Calculated properties

## missing O atom near the interface of amorphous Al₂O₃ with amorphous InGa₃Zn₂O₈, a-Al₂O₃ side, 1.9 Å from interface 1, local coordination 2 Al + 1 Ga
r²SCAN results
remark: one site in one model; one charge is only metastable; the same calculation in HSE06 missed its lab check
thermodynamic charge-state transition energy (+1/0) measured from the valence band top of amorphous InGa₃Zn₂O₈: 2.13 eV